an extra Y atom in amorphous W2N, relaxed from the largest voids, mean over sites | RPBE on r2SCAN geometries (remark: the same calculation in r2SCAN missed its lab check; a learned potential made the glass; a lower path may be missing; single hops understate the barrier to diffusion) | energy barrier of the most facile single hop: 2.22 eV
In atom inserted into amorphous Ta$_{75}$Si$_{25}$, relaxed from the largest voids, site-averaged | RPBE on r2SCAN geometries (remark: the same calculation in r2SCAN missed its lab check; a learned potential made the glass; some hops don't start from their lowest state; single hops understate the barrier to diffusion) | energy barrier of the most facile single hop: 1.12 eV | solution energy at the saddle point of the lowest-barrier hop, relative to bulk In: 3.79 eV
added V atom in a-Ni$_{55}$W$_{45}$, relaxed from the largest voids, site-averaged | PBEsol on r2SCAN geometries (remark: the same calculation in r2SCAN missed its lab check; a learned potential made the glass; single hops understate the barrier to diffusion) | energy barrier of the most facile single hop: 2.46 eV
an extra Au atom in amorphous Ta39Al14N47, relaxed from the largest voids, mean over sites | RPBE on r2SCAN geometries (remark: the same calculation in r2SCAN missed its lab check; a learned potential made the glass; single hops understate the barrier to diffusion) | energy barrier of the most facile single hop: 1.29 eV | solution energy at the saddle point of the lowest-barrier hop, relative to bulk Au: 3.19 eV